Relaxed structures from a DFT study of rock-salt MgO with 1 Ge for Mg and 1 Mg vacancy in 16 formula units; lowest arrangement found, stress-free

They can include metastable forms, forms that only their symmetry keeps from distorting, and reference structures, such as a clean host or a free molecule. Many lattices were held, and may come from another functional. Learned potentials proposed many of the starting structures, and made any amorphous part.

A crystal, started in the rock salt structure (GeMg14O16), relaxed in PBEsol with the lattice free:
{"group": "I4/mmm", "cell": {"a": 8.409, "c": 8.42}, "sites": [["Ge", "2a", 0, 0, 0], ["Mg", "4c", 0, 0.5, 0], ["Mg", "8h", 0.2424, 0.2424, 0.5], ["Mg", "16n", 0, 0.2488, 0.2574], ["O", "4d", 0, 0.5, 0.25], ["O", "4e", 0, 0, 0.2215], ["O", "8f", 0.25, 0.25, 0.25], ["O", "8i", 0, 0.234, 0], ["O", "8j", 0, 0.2653, 0.5]]}

A crystal, started in the rock salt structure (GeMg14O16), relaxed in r2SCAN+rVV10 with the lattice free:
{"group": "I4/mmm", "cell": {"a": 8.359, "c": 8.376}, "sites": [["Ge", "2a", 0, 0, 0], ["Mg", "4c", 0, 0.5, 0], ["Mg", "8h", 0.2422, 0.2422, 0.5], ["Mg", "16n", 0, 0.2487, 0.2576], ["O", "4d", 0, 0.5, 0.25], ["O", "4e", 0, 0, 0.2219], ["O", "8f", 0.25, 0.25, 0.25], ["O", "8i", 0, 0.2343, 0], ["O", "8j", 0, 0.265, 0.5]]}

A crystal, started in the rock salt structure (GeMg14O16), relaxed in LDA with the lattice free:
{"group": "I4/mmm", "cell": {"a": 8.311, "c": 8.328}, "sites": [["Ge", "2a", 0, 0, 0], ["Mg", "4c", 0, 0.5, 0], ["Mg", "8h", 0.2422, 0.2422, 0.5], ["Mg", "16n", 0, 0.2488, 0.2576], ["O", "4d", 0, 0.5, 0.25], ["O", "4e", 0, 0, 0.2221], ["O", "8f", 0.25, 0.25, 0.25], ["O", "8i", 0, 0.2345, 0], ["O", "8j", 0, 0.265, 0.5]]}
